the gas-phase dissociative ionization e⁻ + TaCl3(NMe2) → TaCl2(NMe2) + Cl⁺ + 2 e⁻ / r²SCAN-D4//ωB97X-D3(BJ) (remark: not checked against measurements; a ground state's spin is unsure) / thermochemical threshold energy at 0 K 17.70 eV
YCl3⁻ formation from gaseous YCl3(CO) by electron-induced dipolar dissociation with loss of CO⁺ / PBE0-D3(BJ)//ωB97X-D3(BJ) (remark: not checked against measurements) / thermochemical threshold energy at 0 K 13.05 eV
the gas-phase dissociative ionization e⁻ + TaCl2(OEt) → TaCl(OEt) + Cl⁺ + 2 e⁻ / r²SCAN-D4//ωB97X-D3(BJ) (remark: not checked against measurements; a ground state's spin is unsure) / thermochemical threshold energy at 0 K 17.85 eV
gas-phase electron-impact dissociative ionization e + WCl3(NH2) → WCl2(NH2)⁺ + Cl + 2e / ωB97M-V//ωB97X-D3(BJ) (remark: not checked against measurements; a ground state's spin is unsure) / thermochemical threshold energy at 0 K 11.47 eV
gas-phase dissociative ionization e⁻ + Ru(C4H6)(CO) → Ru(CO)⁺ + 1,3-C4H6 + 2 e⁻, ligand: butadiene / PBE0-D3(BJ)//ωB97X-D3(BJ) (remark: not checked against measurements) / thermochemical threshold energy at 0 K 10.17 eV
dissociative ionization of gaseous InO by electron impact to form In⁺ + O + 2 e⁻ / CCSD(T)//ωB97X-D3(BJ) (remark: not checked against measurements) / thermochemical threshold energy at 0 K 9.04 eV
gas-phase dissociative electron attachment e⁻ + PH(iPr) → P(iPr)⁻ + H / CCSD(T)//ωB97X-D3(BJ) (remark: not checked against measurements) / thermochemical threshold energy at 0 K 2.41 eV
the gas-phase dissociative ionization e⁻ + YOBr → YO⁺ + Br + 2 e⁻ / B2GP-PLYP-D3(BJ)//ωB97X-D3(BJ) (remark: not checked against measurements) / thermochemical threshold energy at 0 K 10.25 eV
gas-phase dissociative electron attachment e⁻ + Mo(EtCp)H2 → MoH2⁻ + EtCp / B2GP-PLYP-D3(BJ)//ωB97X-D3(BJ) (remark: not checked against measurements) / thermochemical threshold energy at 0 K 2.74 eV
gas-phase dissociative ionization e⁻ + Ti(OMe)4 → Ti(OMe)3 + OCH3⁺ (rearranged) + 2 e⁻ / ωB97M-V//ωB97X-D3(BJ) (remark: not checked against measurements) / thermochemical threshold energy at 0 K 10.98 eV
the gas-phase dissociative electron attachment e⁻ + ZnEt → Zn + C2H5⁻ / B2GP-PLYP-D3(BJ)//ωB97X-D3(BJ) (remark: not checked against measurements) / thermochemical threshold energy at 0 K 0.76 eV
gas-phase dissociative ionization e⁻ + TiCp2Me2 → TiCp2Me⁺ + CH3 + 2 e⁻ / PBE0-D3(BJ)//ωB97X-D3(BJ) (remark: not checked against measurements) / thermochemical threshold energy at 0 K 7.89 eV